DFT results

According to r2SCAN meta-GGA, Al substituting for Cu at the coincidence interface of Al-terminated θ-CuAl2(001) with Ti(0001) (one antisite atom per 1.08 nm², matched at 3:15 surface cells, rotated by 15°, Ti strained by 0.1% and -3.6%) (remark: not checked against measurements; an idealized interface, with no sites tried inside the Ti; the partner has distorted; the host has moments that may be an artifact; the interface was relaxed in a higher electronic state; the conductor would break within itself first) has a free-surface segregation energy from a substitutional site in bulk CuAl2 (negative if bound) (antisite atom on the Ti fracture surface) of -0.33 eV.